crystal; space group; method; mean distance from the Tl site to its first shell of neighbours [Å]
Tl3Cu5O4; C2; DFT (r2SCAN); 2.705